Task: estimate the DD-RSH-CAM result for antimony replacing magnesium in ZnMgSe$_{2}$ (space group P$\bar{4}$m2, no. 115) (atomically ordered alloy).
Answer: (0/−1) acceptor level above the valence band 3.15 eV and (0/−1) acceptor level below the conduction band 0.61 eV